First-principles data

compound & space group & functional & remark & result \\
\hline
CdGa2HfO6 & P-6m2, no. 187 & mBEEF & doubtful: the cell isn't fully relaxed & V/N 13 Å³/atom \\
AlTa4W5 & P4/mmm, no. 123 & DFT-PBEsol & - & enthalpy of formation 0.0 eV atom⁻¹ \\